Formula, Case, Functional, Remark, d(O–Ti) [Å], O–Ti bond length to the adsorbate [Å]
hydroxylated (001) surface of anatase TiO2 with 4.7 terminal OH groups per nm², "surface O atom (bonded to Ti, and to Ti of the adsorbate; 0.1 Å above the adsorbate-free surface's top heavy atom) beside the adsorbed product of the step O-TiF3* + H2O → O-TiF2(OH)* + HF (earlier: TiF4 binds at O-H and loses F as HF), at a coverage of 0.78/nm²", r2SCAN+rVV10, the real surface's full reconstruction is left out; the product may have lower forms, 1.79, 1.80